DFT results

transition-state theory on r²SCAN+rVV10 (no better than guessing on published processes) predicts that the initial uptake of methylsilane with no inhibitor on bare Si(100), with buckled dimers (p(2×2)) versus amorphous SiO2 with 4.1 OH per nm² (precursor at 10 Pa) (remark: this method missed its lab check on sticking probabilities; first steps on ideal surfaces, not a film's selectivity; one patch of a glass that a learned potential made; the limits are for a further step that takes 1 s or no time; the slab has a lower form; this approach missed its lab check on selectivity; uptake on bare Si may be too low) has a log10 relative uptake rate (bare Si vs. SiO2, 600 °C, lower limit) of 6.7 and an upper-bound log10 relative uptake rate on clean, unpassivated Si with respect to SiO2 at 600 °C of 7.7.